Simulation summary

ωB97X-D3(BJ) predicts that gaseous Rh(dmae)2⁺ (singlet, cation of: bis(2-dimethylaminoethoxo)rhodium) has a centre-to-ligand Rh–O distance of 1.837 Å, a centre-to-ligand Rh–N distance of 2.093 Å, a N–Rh–N angle of 176 °, a minimum N-Rh-O angle of 86 °, a θ_max(N–Rh–O) of 93 ° and an O–Rh–O angle of 146 °.
ωB97X-D3(BJ) predicts that the transition state of the gas-phase silylation Rh(C2H4)2(acac) + Si2H6 → Rh(C2H4)2(SiH3) + SiH3OC(CH3)(CHC(CH3)(O)) (singlet path, step 1 of 2; acac: acetylacetonate) has a length of the Rh–O bond that is cleaved in the reaction of 2.04 Å, a Mayer bond order of the reaction's scissile Rh–O bond of 0.70, a Si–Si distance (breaking bond) of 2.41 Å, a Mayer bond order of the Si-Si bond cleaved in the reaction of 0.82, a Rh-Si internuclear distance for the bond formed in going from reactants to products of 2.70 Å and a MBO of the Rh–Si bond that forms in the reaction of 0.32.
ωB97X-D3(BJ) gives the transition state of the gas-phase ligand exchange Rh(acac)3 + AlH3 → RhH(acac)2 + AlH2(acac) (singlet path; acac: acetylacetonate) a breaking rhodium–oxygen bond distance of 1.96 Å, a Rh–O Mayer BO (bond being broken) of 0.88, a breaking aluminum–hydrogen bond distance of 1.62 Å, an Al–H Mayer BO (bond being broken) of 0.74, a Rh-H distance (forming bond) of 2.21 Å and a Mayer bond order (MBO) of the Rh–H bond being formed of 0.26.
ωB97X-D3(BJ) predicts that gaseous Rh(hfac)(C2H4)2⁺ (doublet, cation of: bis(ethylene)(hexafluoroacetylacetonato)rhodium) has a centre-to-ligand Rh–O distance of 1.997 Å, a centre-to-ligand Rh–C distance of 2.229 Å, a C2H4-Rh-C2H4 angle of 98 degrees, a smallest C2H4-Rh-O angle of 85 degrees, a largest C2H4-Rh-O angle of 177 degrees and an O–Rh–O angle of 92 °.
ωB97X-D3(BJ) predicts that the gas-phase protolysis Rh(C2H4)2(acac) + HCOOH → Rh(C2H4)2(HCOO) + Hacac (Hacac: acetylacetone (enol), acac: acetylacetonate) has a Rh-O bond length in the first product (bond formed by the reaction) of 2.14 Å, a Rh–O Mayer bond order in the first product (new bond) of 0.79, a Hirshfeld atomic charge of rhodium in product 1 of 0.39 e, a newly formed H–O bond distance in product 2 of 1.01 Å and a MBO(H–O) for the new bond in the second product of 0.86.
ωB97X-D3(BJ) predicts that an intermediate of the gas-phase ligand exchange Rh(acac)(cod) + BH3 → RhH(cod) + BH2OC(CH3)(CHC(CH3)(O)) (singlet, with both the old and the new bonds; acac: acetylacetonate, cod: 1,5-cyclooctadiene) has a length of the Rh–O bond that is cleaved in the reaction of 2.08 Å, a Mayer bond order of the reaction's scissile Rh–O bond of 0.23, a length of the B–H bond that is cleaved in the reaction of 1.27 Å, a Mayer bond order of the reaction's scissile B–H bond of 0.76, a Rh-H internuclear distance for the bond formed in going from reactants to products of 1.89 Å and a MBO of the Rh–H bond that forms in the reaction of 0.20.
ωB97X-D3(BJ) predicts that the gas-phase protolysis Rh(acac)3 + HCl → Rh(acac)2Cl + Hacac (Hacac: acetylacetone (enol), acac: acetylacetonate) has a length of the first reactant's rhodium–oxygen bond undergoing reaction of 2.00 Å, a Mayer's bond order for the reacting rhodium-oxygen bond in the first-listed reactant of 1.11, a Hirshfeld charge of Rh in the first reactant of 0.56 e, a second reactant's reacting H–Cl bond length of 1.28 Å and a BO_Mayer(H–Cl) of the reacting bond in reactant 2 of 0.99.
ωB97X-D3(BJ) predicts that gaseous Rh(acac)2 (name: bis(acetylacetonato)rhodium) has a centre-to-ligand Rh–O distance of 2.007 Å, a smallest oxygen–rhodium–oxygen angle of 87 ° and a largest oxygen–rhodium–oxygen bond angle of 180 °.